{"formula": "HfSiCSn", "sg": "P3m1", "xc": "SevenNet-l3i5 (machine-learned potential)", "enthalpy of formation [eV atom⁻¹]": 0.46}